Simulation summary

Within PBEsol on r2SCAN+rVV10 geometries, a free-standing (100) film of 8 cation layers cut from tetragonal (P42/nmc) HfO2 (indexed on a 3.6 × 3.6 × 5.2 Å cell, with 1 H2O taken up on each face per 37 Å² cell) (remark: not checked against measurements) is found to have an energy of the crystal that it was cut from relative to the bulk monoclinic (P21/c) phase of 134.8 meV per cation.
Within r2SCAN on r2SCAN+rVV10 geometries, a freestanding (101)-oriented ZrO$_2$ thin film 8 cation layers thick, cut from the ferroelectric orthorhombic Pca2_1 phase (polar axis along c, 3 O per surface replaced by 2 F each, per 37 Å² cell) (remark: not checked against measurements) is found to have an energy of the crystal that it was cut from relative to the bulk monoclinic (P21/c) phase of 50.0 meV per cation.
a freestanding (100)-oriented Hf$_{0.5}$Zr$_{0.5}$O$_2$ thin film 6 cation layers thick, cut from the ferroelectric orthorhombic Pca2_1 phase (polar c axis, alternating Hf and Zr planes, relaxed in-plane lattice parameters, as-cut areas used, clean surfaces labeled by the as-cut polarization) was studied in PBEsol on r2SCAN+rVV10 geometries (remark: not checked against measurements), where its energy of the crystal that it was cut from relative to the bulk monoclinic (P21/c) phase equals 55.2 meV per cation.